formula & symmetry & case & theory & result \\
\hline
antimonselite (Sb₂Se₃) & - & substitutional boron on the selenium site, Wyckoff 4c, CN = 5 (Sb), d_avg = 3.00 Å & HSE06 hybrid DFT & d_NN(B–Sb) at q = -3 2.26 Å; off-center distance of the B dopant, charge state -3 0.45 Å \\
Bi₃SbTe₆ & R-3m & boron in an interstitial position, atomically ordered alloy & HSE06 hybrid DFT & d_NN(B–Sb) at q = +3 2.27 Å; d_NN(B–Te) at q = +1 2.31 Å \\